{"compound": "Si(111), with one H on each top Si atom", "system": "band of the Si-H stretch of SiH bonded to three Si (the higher in wavenumber of 2 such; 2 modes per cell) at the reacting site after the step Si-H* + Hf(NEtMe)4 → Si-Hf(NEtMe)3* + HNEtMe, 1.2 nm² cell", "method": "r²SCAN+rVV10", "remark": "the product may have lower forms", "intensity-weighted band center in the harmonic approximation [cm^-1]": 2189, "Morse estimate of the anharmonic vibrational wave number [cm^-1]": 2116, "ω_harm (D in place of H) [cm^-1]": 1573}
{"compound": "low quartz (silica)", "system": "sodium–nitrogen defect pair (Na_i–N_O), charge +1, C1 symmetry, local vibrational mode: the 2nd highest of 2, an asymmetric Si-N-Si stretch, in a phonon gap", "method": "PBEsol at r²SCAN's lattice", "remark": "its lab check passed, but had no case like this", "wave number within the harmonic approximation [cm^-1]": 982}
{"compound": "beta-silicon nitride", "space_group": "#176", "system": "vacancy–magnesium defect pair (V_N–Mg_Si), charge -1, Cs symmetry, local vibrational mode: the highest of 2, mostly of atoms other than the defect's Mg", "method": "HSE06 at r²SCAN's lattice", "wave number within the harmonic approximation [cm^-1]": 1203}